Computed values

crystal; space group; functional; result
As1 Nd1 O1 Ru1; P4/nmm; r2SCAN; "orbital-resolved DOS at EF for Nd 5d (eV⁻¹ per Nd atom) 0.058; orbital-resolved DOS at EF for Ru 4d (eV⁻¹ per Ru atom) 0.66; orbital-resolved DOS at EF for As 4s (eV⁻¹ per As atom) 0.002; orbital-resolved DOS at EF for As 4p (eV⁻¹ per As atom) 0.11; orbital-resolved DOS at EF for O 2p (eV⁻¹ per O atom) 0.014"
Mg15 Sn1; P-6m2; r2SCAN; "orbital-resolved DOS at EF for Sn 5s (eV⁻¹ per Sn atom) 0.048; orbital-resolved DOS at EF for Sn 5p (eV⁻¹ per Sn atom) 0.58"
Cu4 Ge1 Sn3 Sr2; P-4m2; r2SCAN; "orbital-resolved DOS at EF for Sr 4d (eV⁻¹ per Sr atom) 0.38; orbital-resolved DOS at EF for Cu 3d (eV⁻¹ per Cu atom) 0.12; orbital-resolved DOS at EF for Sn 5s (eV⁻¹ per Sn atom) 0.050; orbital-resolved DOS at EF for Sn 5p (eV⁻¹ per Sn atom) 0.54; orbital-resolved DOS at EF for Ge 4s (eV⁻¹ per Ge atom) 0.090; orbital-resolved DOS at EF for Ge 4p (eV⁻¹ per Ge atom) 0.41"
N2 S1 Zn1 Zr4; P-6m2; r2SCAN; "orbital-resolved DOS at EF for Zn 3d (eV⁻¹ per Zn atom) 0.011; orbital-resolved DOS at EF for Zr 4d (eV⁻¹ per Zr atom) 0.51; orbital-resolved DOS at EF for N 2p (eV⁻¹ per N atom) 0.052; orbital-resolved DOS at EF for S 3p (eV⁻¹ per S atom) 0.063"